1. SiH2I2/Si-terminated NiSi2(111) with an Cl precoverage of 8.7 nm⁻², slab area 1.15 × 10⁻¹⁴ cm² per cell: rev-vdW-DF2 (remark: the surface itself rearranges) Bader charge on the adsorbate (net) 0.04 e, adsorption-induced work function change 0.00 eV, highest harmonic vibrational frequency of the adsorbate 2204 cm-1
2. isolated Co adatom on Cu(111) whose top layer contains Sb at a fraction of 1/4: transition-state theory on PBEsol with r²SCAN+rVV10's prefactor (remark: not checked against measurements; the added element's arrangement is assumed) k_hop per path along the easiest direction (T = 25 °C) 1.5e+07 s⁻¹, k_hop per path along the easiest direction (T = 100 °C) 1.7e+08 s⁻¹, k_hop per path along the easiest direction (T = 250 °C) 2.6e+09 s⁻¹, k_hop per path along the easiest direction (T = 400 °C) 1.2e+10 s⁻¹
3. rutile GeO2 (P42/mnm) with W on 4.17% of the Ge sites (1.5×10²¹ cm⁻³), periodic array of neutral dopants, at the undoped r2SCAN lattice, site symmetry mmm, no spin-orbit coupling: r2SCAN (remark: the same calculation in HSE06 missed its lab check; another form is close in energy, and other methods may prefer it; dopant states pin the Fermi level, so the carrier count is an estimate) calculated ΔE_g on doping (host-like band edges) 0.203 eV
4. reactant complex of the gas-phase abstraction Cu(hfac)(vtms) + CH3 → Cu(Si(CH2)(CH3)2(CHCH2))(hfac) + CH4, doublet; hfac: hexafluoroacetylacetonate, vtms: vinyltrimethylsilane, SiC5H12: ωB97X-D3(BJ) entropy relative to the separated reactants at 298 K and 1 bar -139.0 J/(mol K), r_Cu–C (extra reactant–reactant bond) 1.96 Å, MBO(Cu–C) for the additional bond between reactants 1 and 2 0.98, Σq_Hirshfeld (atoms of reactant 1) 0.19 e, α minus β electron population on the first reactant's atoms 0.66
5. N_i near the a-SiO2/a-InGaZnO4 interface, 1.8 Å into the amorphous InGaZnO4 from interface 2, bonded to 1 Ga + 2 O at charge +3, bonded to 1 In + 1 O + 1 Si + 1 Zn at charge -1: HSE06 (remark: one site in one model; not converged with the cell's size; this method missed its lab check; includes rebonding) E − E_V of amorphous InGaZnO4 for the vertical +3 → +2 transition 2.97 eV, E(q = +2, geometry of q = +3) − E(q = +2, relaxed geometry) 1.78 eV, E − E_V of amorphous InGaZnO4 for the vertical +2 → +3 transition 0.24 eV, E(q = +3, geometry of q = +2) − E(q = +3, relaxed geometry) 0.96 eV, total mass-weighted displacement, +3/+2 6.8 amu^½ Å
6. amorphous In-Ga-Zn oxide (In:Ga:Zn = 2:1:1), O atom (neighbours Ga at 1.83 Å (which has 4 O), In at 2.13 Å (5 O), In at 2.16 Å (5 O)), defect-free, quenched sample 7, 1 eV broadening, energy scale calibrated to ZnO's measured peak: LAK with a full core hole on r²SCAN geometries (remark: such values missed their lab check; a learned potential made the glass) O K-edge absorption threshold (taken at a cross-section of 0.25 Mb) 531.89 eV, centre of gravity of the oxygen K-edge X-ray absorption spectrum over 528–548 eV 538.45 eV, X-ray absorption peak energy E_p (O K edge, 1st of 4 peaks) 533.6 eV, O K-edge absorption peak energy (2nd of 4 peaks) 535.9 eV, O K-edge absorption peak energy (3rd of 4 peaks) 537.8 eV, oxygen K-edge absorption peak energy (4th of 4 peaks) 545.5 eV
7. H abstraction from adsorbed AlH2Cp, giving adsorbed AlHCp and adsorbed H, on Al/Ru-terminated RuAl(110): harmonic transition-state theory on RPBE//rev-vdW-DF2 (remark: an adsorbate's ring lies on the surface, and has nearly left its metal) log10 of the rate constant of the forward reaction in s⁻¹ at 200 °C 11.7, log10 of the rate constant of the forward reaction in s⁻¹ at 300 °C 12.0, log10 of the rate constant of the forward reaction in s⁻¹ at 400 °C 12.2
8. complex-formation equilibrium Au(C3H3O4)(OH)(H2O)2⁺ + C3H2O4²⁻ = Au(C3H2O4)2⁻ + 3 H2O in aqueous medium, ligand, in any protonation state: malonate: LC-ωPBE-D3(BJ)/SMD//B3LYP-D4 with no outer waters (remark: the same calculation in ωB97M-V/SMD missed its lab check; the method's mean absolute error on like measurements is 10.4 log units) log K for binding at 25 °C 29.9
9. aqueous cleavage of the Si-H bond of Si(CH3)3-H (a cluster model of hydrogen-rich SiC or SiCO) by F⁻, extra explicit waters: 3, etchant: 1 M, mechanism: associative: PBE0-D3(BJ)/SMD//B3LYP-D4 (remark: this method missed its lab check; the change with temperature is unreliable) log10 k (Eyring, per bond, k in s⁻¹, 80 °C, 1 M etchant) -4.8
10. baddeleyite (ZrO2), titanium–vacancy complex (Ti(Zr)–v(O)), charge +1, spin 1/2, on the O site with 3 Zr at a mean 2.09 Å, about C1 symmetry, nucleus: O with 2 Zr at 2.00 to 2.12 Å and 1 Ti at 2.11 Å, 2.11 Å from the atom with the most spin: PBEsol on HSE06 geometries (remark: the sign means little, as η is near 1) quadrupolar coupling constant χ of oxygen-17 1.54 MHz
11. Nb3Al in Pm-3n, freestanding (111) thin film (t = 0.49 nm), 7 atomic planes, both outermost planes Al, [10-1] transport at 300 K, from projections onto atom-centered spheres: r2SCAN relative contribution of atomic layer 1 from the top (aluminum) to the ballistic conductance 1.2 %, relative contribution of atomic layer 2 from the top (niobium) to the ballistic conductance 31.0 %, relative contribution of atomic layer 3 from the top (aluminum) to the ballistic conductance 0.6 %, relative contribution of atomic layer 4 from the top (niobium) to the ballistic conductance 32.5 %, relative contribution of atomic layer 5 from the top (aluminum) to the ballistic conductance 0.6 %, relative contribution of atomic layer 6 from the top (niobium) to the ballistic conductance 32.9 %
12. Mo2C in Pbcn, Be on C's site, rich limits set by the pure elements or spontaneous vacancies, ignoring other compounds: optB86b-vdW on r²SCAN geometries (remark: not checked against measurements) solution energy of Be under Mo-rich conditions, relative to bulk Be 1.45 eV, solution energy of Be under C-rich conditions, relative to bulk Be 2.01 eV
13. gaseous Y(iPr-fmd)2, name: bis(N,N'-diisopropylformamidinato)yttrium: binary-encounter-Bethe (BEB) theory on G0W0 levels//ωB97X-D3(BJ) (remark: not checked against measurements) electron-impact TICS at 8 eV 2.39 Å², electron-impact TICS at 10 eV 3.97 Å², electron-impact TICS at 12 eV 5.90 Å², electron-impact TICS at 15 eV 11.5 Å², electron-impact TICS at 20 eV 23.2 Å², electron-impact TICS at 30 eV 39.6 Å²
14. amorphous In-Ga-Zn oxide (In:Ga:Zn = 1:4:1), In atom (bonded to 5 O; 3.93 Å from the defect) at an O vacancy (charge 0; the missing O was bonded to 3 Ga; nearest metals Ga at 1.5 Å, Ga at 1.7 Å, Ga at 2.5 Å, Ga at 3.3 Å and Ga at 3.5 Å): HSE06 on r²SCAN geometries (remark: such values missed their lab check, which had only other elements; a learned potential made the glass) ¹¹⁵In quadrupole coupling C_Q (eQV_zz/h) 123 MHz
15. bare Ir(111), band of the bend of CH bonded to two C and Ir (the 3rd highest in wavenumber of 6 such; one mode per cell) at the reacting site after the step Pt(MeCp)Me3 → Pt(MeCp)Me2* + Me*, 1.0 nm² cell: r²SCAN+rVV10 (remark: not checked against measurements; other bonds also changed, which the equation doesn't show; the product may have lower forms) out-of-plane IR intensity per cell 0.1 km/mol
16. reactant complex of the gas-phase abstraction Co(acac)2 + Cl → Co(CH3C(O)CHC(CH2)O)(acac) + HCl, quintet; acac: acetylacetonate: r²SCAN-D4//ωB97X-D3(BJ) (remark: not checked against measurements) enthalpy minus the summed enthalpies of the isolated reactants, all at 298 K -191.4 kJ mol⁻¹
17. In-Ga-Zn oxide (amorphous, 1:3:2 metal atomic ratio), In atom (neighbours O at 2.07, 2.09, 2.12, 2.13 and 2.16 Å; nearest metal In at 3.16 Å; 5.01 Å from the defect) at an O vacancy holding one H (charge 0; as H on metal; the missing O was bonded to 2 Ga and 1 Zn; nearest metals Ga at 2.0 Å, Zn at 2.0 Å, Ga at 2.1 Å, Ga at 3.4 Å and Zn at 3.9 Å): HSE06 on r²SCAN geometries (remark: not checked against measurements; a learned potential made the glass; this method's Ga and In couplings were 30 to 70% too small in two measured radicals; the isotropic part lacks core polarization; this form is never the stable one in HSE06) ¹¹⁵In isotropic hyperfine coupling constant 162 MHz, principal value of A(¹¹⁵In) with the smallest magnitude 157 MHz, ¹¹⁵In HFCC (intermediate-magnitude principal component) 157 MHz, ¹¹⁵In HFCC (largest-magnitude principal component) 170 MHz
18. gas-phase dissociative ionization e⁻ + YCp2(SH) → YCp2 + SH⁺ + 2 e⁻: PBE0-D3(BJ)//ωB97X-D3(BJ) (remark: not checked against measurements) thermochemical reaction threshold ΔE(0 K) 14.57 eV
19. cubic aluminum phosphide, Bi-on-Al substitution, growth conditions chosen to minimise the dopant's formation energy, chemical potentials of 0 eV (Bi) and -1.49 eV (Al) referenced to the elements: r²SCAN with HSE06 band edges (remark: not checked against measurements) energy of formation for net charge +2 with the electron chemical potential at the VBM -0.19 eV, energy of formation for net charge +1 with the electron chemical potential at the VBM 0.48 eV, energy of formation for net charge 0 with the electron chemical potential at the VBM 1.83 eV, energy of formation for net charge -1 with the electron chemical potential at the VBM 4.58 eV, defect formation energy with E_F halfway between the VBM and CBM 1.62 eV
20. diffusion of the interstitial O along the coincidence interface of Si-terminated NiSi2(111) with N-terminated TiN(111), matched at 7:12 surface cells, rotated by 10.9°, TiN strained by -2.8% and -2.8%: RPBE (remark: the same calculation in r2SCAN missed its lab check; an idealized interface; some host atoms leave their sites in the lowest form) E_m along [-101] 1.44 eV, E_m along [1-21] 1.44 eV, lowest-direction migration energy relative to bulk 0.60 eV, migration barrier in the easiest direction minus the bulk's, plus the segregation energy -1.05 eV
21. Ge(111) with a full layer of Br, one on each top Ge atom, etch step (*Ge)3GeBr + NH3(g) → (*Ge)3Ge(NH2) + HBr(g) (NH3 replacing Br), periodic surface cell, 1.25 nm² in area: r²SCAN+rVV10 (remark: other bonds change too) zero-point correction to the activation barrier from the adsorbed state 0.10 eV, ZPE correction to E_TS (referenced to separated reactants) 0.14 eV, zero-point correction to ΔE_r, non-interacting reactants to non-interacting products -0.10 eV
22. near-interface C_O plus H in an a-HfO2/a-InGaZnO4 stack, in the amorphous InGaZnO4, 3.1 Å away from interface 1: HSE06 (remark: one site in one model; one charge is only metastable; the glass itself may hold the carrier; its depth differs with its charge; this method missed its lab check) E_t − E_v (+1/0), a-InGaZnO4 3.59 eV
23. α-cristobalite SiO2(101) with 4.9 single silanols per nm², band of the O-C stretch of CH3 bonded to O (the higher in wavenumber of 2 such; one mode per cell) at the reacting site after the step O-Hf(OMe)3* → O-HfH(OMe)2* + H2C=O (earlier: Hf(OMe)4 monomer binds at O-H and loses OMe as MeOH), 1.6 nm² cell: r²SCAN+rVV10 (remark: such values missed their lab check in r2SCAN+rVV10; the product may have lower forms) harmonic frequency ω 1116 cm-1, harmonic wavenumber ν̃ of the deuterated analogue (D instead of H) 1127 cm-1
24. beta-SiC, phosphorus–vacancy complex (P(Si)–v(C)), 3C polytype, charge 0, spin 1/2, about Cs symmetry, nucleus: Si with 3 C at 1.88 to 1.98 Å, 3.03 Å from the atom with the most spin, mean of 2 alike: r²SCAN on HSE06 geometries (remark: the isotropic part lacks core polarization) ²⁹Si isotropic hyperfine coupling constant -12.7 MHz, ²⁹Si anisotropic HFCC A_aniso (A∥ = A_iso + 2A_aniso) -6.44 MHz
25. amorphous InGaZnO4 with 6.9 OH per nm², reaction O-H* + O-SiH2I* → (O)2SiH2* + HI (later ligand exchange; following O-H* + SiH2I2 → O-SiH2I* + HI; the grafted Si is bonded to one O of the surface), 1.16 nm² cell: r²SCAN+rVV10 (remark: this method missed its lab check on barriers; one patch of a glass that a learned potential made; the forward barrier counts from a state in which a bond has already changed; the saddle may be that of another motion) transition-state energy relative to an intermediate 0.61 eV, reverse barrier height with respect to an intermediate 1.07 eV, maximum uphill energy along the full pathway through desorption, from any state to any later one 0.99 eV
26. wurtzite AlN in P63mc, calcium–calcium complex (Ca(Al)–Ca(Al)), charge 0, spin 1, about C1 symmetry, nucleus: Ca with 5 N at 2.16 to 2.70 Å, part of the defect, 2.27 Å from the atom with the most spin: PBEsol on HSE06 geometries ⁴³Ca nuclear quadrupole coupling constant 3.41 MHz, spin-up minus spin-down electron count in the atom's Voronoi cell 0.052 electrons
27. atomic N adsorbed on Al-terminated D023-ZrAl3(110): optB88-vdW//rev-vdW-DF2 (remark: the same calculation in rev-vdW-DF2 missed its lab check) reaction energy of formation from gaseous NH3 and gaseous H2 -0.74 eV
28. H3PO4-mediated Mo–O bond scission in the MoO3 model cluster MoO2(OH)-OMoO2OH in water, 1 further explicit water, etchant at 1 M, pathway in which the metal is attacked first by the new group: ωB97M-V/SMD//B3LYP-D4 (remark: this method missed its lab check; includes the metal's uptake of water; the metal may hold too few waters; forms with a further bridge, which can be much lower, were left out) electronic energy of transition state 1 (molybdenum–oxygen bond formation) referenced to the infinitely separated reactants -59.5 kJ mol⁻¹, relative electronic energy of the intermediate with the bond uncleaved and a new ligand other than water at the metal center (separated reactants = 0) -93.1 kJ mol⁻¹, electronic energy of TS2 (Mo-O bond cleavage and H transfer) relative to the separated reactants -30.8 kJ mol⁻¹, electronic energy of the product complex relative to the isolated reactants -51.4 kJ mol⁻¹
29. amorphous indium-gallium oxide (1:1 In:Ga), O atom (bonded to 2 In and 1 Ga; 2.74 Å from the defect) at an O vacancy holding one H (charge -1; as H on metal; the missing O was bonded to 4 In; nearest metals In at 2.0 Å, In at 2.1 Å, In at 2.3 Å, In at 2.4 Å and In at 3.8 Å): r2SCAN (remark: such values missed their lab check; a learned potential made the glass; it may ionize in a larger cell; metals trap two of the electrons, and in HSE06 such forms are almost never as stable as charge +1) NQCC C_Q for ¹⁷O 5.71 MHz, quadrupolar asymmetry parameter η_Q 0.15
30. In-Ga-Zn oxide (amorphous, 1:3:6 metal atomic ratio), O atom (bonded to 1 Ga and 3 Zn; 2.57 Å from the defect) at an O vacancy (charge 0; the missing O was bonded to 1 In, 1 Ga and 2 Zn; nearest metals Zn at 1.6 Å, Zn at 1.7 Å, In at 2.2 Å, Ga at 2.4 Å and Zn at 2.8 Å): HSE06 on r²SCAN geometries (remark: such values missed their lab check; a learned potential made the glass; the sign means little, as η is near 1) NQCC C_Q for ¹⁷O -2.46 MHz
31. originally adsorbate-free bixbyite In2O3(111) following oxygen-to-fluorine exchange (3.4 O removed per nm², 2 F added per O removed), periodic surface cell, 1.78 nm² in area: r²SCAN+rVV10 valence-band maximum (VBM) of the upper half-slab on the absolute vacuum scale -7.55 eV, CBM of the slab's upper half vs. vacuum -5.69 eV
32. Al8SbAs7 in F-43m, sulfur incorporated on the arsenic sublattice (S(As)), ordered alloy, 24g site, 4 Al nearest neighbours at a mean 2.47 Å, elemental reservoirs: rev-vdW-DF2 with HSE06 band edges (remark: not checked against measurements) defect formation energy with E_F halfway between the VBM and CBM -0.62 eV, favoured charge state with the Fermi energy at the middle of the band gap 1 e